crystal	symmetry	system	method	remark	result	expt.
Au3Cu3Sn5In	P3m1	-	r²SCAN	-	density 9.974 g/cm³; mean distance to the nearest neighbour 2.669 Å; lattice constant a 4.234 Å; lattice constant c 15.98 Å; mean distance from the In site to its 6 nearest neighbours 2.736 Å	-
orthorhombic MoWO$_{5}$	No. 26	-	PBEsol	-	density 5.121 g/cm³; mean distance to the nearest neighbour 1.820 Å; lattice constant a 3.572 Å; lattice constant b 11.79 Å; lattice constant c 5.542 Å; mean distance from the Mo site to its 4 nearest neighbours 1.869 Å	-
ScTi3N4	Pm-3m	+1% biaxial strain in the (001) plane	PBE	-	density 5.003 g/cm³; mean distance to the nearest neighbour 2.145 Å; shortest distance from N to its first shell of neighbours 2.145 Å; longest distance from N to its first shell of neighbours 2.175 Å; strain normal to the (001) plane -0.398 %	-
BiTaO4	I41/amd	-	PBE	-	density 7.770 g/cm³; mean distance to the nearest neighbour 1.953 Å; lattice constant a 7.529 Å; lattice constant c 6.844 Å; shortest distance from Bi to another atom 2.392 Å	BiTaO4 (phase not stated): density 9.149 g/cm³ (from XRD lattice parameters)
Ba2WReO6	Fm-3m	-	PBEsol	-	density 9.497 g/cm³; mean distance to the nearest neighbour 2.156 Å; lattice constant a 8.031 Å; mean distance from the Ba site to its 12 nearest neighbours 2.840 Å	-
K2IBr	P4/mmm	-	r²SCAN	-	density 2.936 g/cm³; mean distance to the nearest neighbour 3.428 Å; lattice constant a 4.849 Å; lattice constant c 6.855 Å; mean distance from the K site to its 6 nearest neighbours 3.428 Å	-
Ge3Sb4	P63/m	-	PBE	-	density 4.839 g/cm³; mean distance to the nearest neighbour 2.738 Å; lattice constant a 11.23 Å; lattice constant c 4.428 Å; mean distance from the Sb site to its 3 nearest neighbours 2.752 Å	-
hexagonal TaRuC$_{2}$	No. 174	-	r²SCAN	-	density 11.29 g/cm³; mean distance to the nearest neighbour 2.095 Å; lattice constant a 5.251 Å; lattice constant c 5.657 Å; mean distance from the Ru site to its 6 nearest neighbours 2.135 Å	-
tetragonal CoPtAl$_{2}$	No. 123	-	PBE	-	density 9.665 g/cm³; mean distance to the nearest neighbour 2.547 Å; lattice constant a 3.000 Å; lattice constant c 5.881 Å; mean distance from the Pt site to its 8 nearest neighbours 2.654 Å	-
TiAs	Fm-3m	-1.5% biaxial strain in the (001) plane	PBE	-	density 5.990 g/cm³; mean distance to the nearest neighbour 2.556 Å; shortest distance from As to its first shell of neighbours 2.556 Å; longest distance from As to its first shell of neighbours 2.605 Å; strain normal to the (001) plane 0.413 %	-
In4AlBN6	P3m1	-	r²SCAN	-	density 6.110 g/cm³; mean distance to the nearest neighbour 1.939 Å; lattice constant a 3.336 Å; lattice constant c 16.39 Å; mean distance from the In site to its 4 nearest neighbours 2.117 Å	-
trigonal ordered ZrS$_{0.5}$Se$_{1.5}$	No. 156	-	PBE+D3(BJ)	-	density 5.281 g/cm³; mean distance to the nearest neighbour 2.659 Å; lattice constant a 3.633 Å; lattice constant c 12.42 Å; mean distance from the Zr site to its 6 nearest neighbours 2.672 Å	-
trigonal HfSn$_{4}$S$_{10}$	No. 164	-	PBE+D3(BJ)	-	density 4.828 g/cm³; mean distance to the nearest neighbour 2.572 Å; lattice constant a 3.652 Å; lattice constant c 28.99 Å; mean distance from the Hf site to its 6 nearest neighbours 2.548 Å	-
rocksalt PbTe	No. 225	under biaxial strain of -0.5% in the (001) plane	PBEsol	-	density 8.393 g/cm³; mean distance to the nearest neighbour 3.206 Å; shortest distance from Te to its first shell of neighbours 3.206 Å; longest distance from Te to its first shell of neighbours 3.223 Å; strain normal to the (001) plane 0.038 %	unstrained PbTe (altaite, Fm-3m): density 8.16 g/cm³ (293 K)
monoclinic Mg$_{2}$ZnPb$_{2}$	No. 13	-	PBEsol	-	density 7.009 g/cm³; mean distance to the nearest neighbour 2.821 Å; lattice constant a 6.460 Å; lattice constant b 6.219 Å; lattice constant c 6.950 Å; β of the conventional cell 116.3 °	-
monoclinic InGaNSb	No. 8	-	rVV10	-	density 6.148 g/cm³; mean distance to the nearest neighbour 2.234 Å; lattice constant a 17.80 Å; lattice constant b 3.343 Å; lattice constant c 5.919 Å; β of the conventional cell 100.6 °	-
HfTi2Si2	I4/mmm	-	PBE	-	density 6.629 g/cm³; mean distance to the nearest neighbour 2.527 Å; lattice constant a 3.793 Å; lattice constant c 11.51 Å; mean distance from the Ti site to its 4 nearest neighbours 2.567 Å	-
InF3	P-3m1	-	PBEsol	doubtful	density 5.539 g/cm³; mean distance to the nearest neighbour 2.159 Å; lattice constant a 3.787 Å; lattice constant c 4.148 Å; mean distance from the In site to its 8 nearest neighbours 2.201 Å	InF3 (hexagonal, R-3c): density 4.39 g/cm³ (298 K)
trigonal ordered In$_{0.25}$Ga$_{0.25}$Al$_{0.5}$N	No. 156	-	PBE	-	density 5.010 g/cm³; mean distance to the nearest neighbour 1.946 Å; lattice constant a 3.254 Å; lattice constant c 10.64 Å; mean distance from the In site to its 4 nearest neighbours 2.117 Å	-
Hf2ZrGeO8	Cmmm	-	r²SCAN	-	density 7.655 g/cm³; mean distance to the nearest neighbour 1.984 Å; lattice constant a 6.680 Å; lattice constant b 6.686 Å; lattice constant c 6.303 Å; mean distance from the Ge site to its 6 nearest neighbours 1.928 Å	-
elpasolite Cs$_{2}$LiYCl$_{6}$	-	+2% axial strain in the [110] direction	r²SCAN	-	density 3.270 g/cm³; mean distance to the nearest neighbour 2.830 Å; shortest distance from Y to its first shell of neighbours 2.633 Å; longest distance from Y to its first shell of neighbours 2.640 Å; mean transverse strain -0.508 %	unstrained Cs2LiYCl6 (Fm-3m): density 3.31 g/cm³
hexagonal Na$_{2}$WSe$_{4}$	No. 189	-	PBE	-	density 5.412 g/cm³; mean distance to the nearest neighbour 2.666 Å; lattice constant a 12.93 Å; lattice constant c 3.470 Å; mean distance from the W site to its 6 nearest neighbours 2.530 Å	-
trigonal ordered PtVS$_{3.5}$Te$_{0.5}$	No. 156	-	PBE+D3(BJ)	-	density 6.652 g/cm³; mean distance to the nearest neighbour 2.423 Å; lattice constant a 3.266 Å; lattice constant c 22.81 Å; mean distance from the Pt site to its first shell of neighbours 2.414 Å	-
tetragonal ZnSnO$_{2}$	No. 107	-	PBE+D3(BJ)	-	density 5.521 g/cm³; mean distance to the nearest neighbour 2.108 Å; lattice constant a 3.821 Å; lattice constant c 8.901 Å; mean distance from the Zn site to its 4 nearest neighbours 2.094 Å	-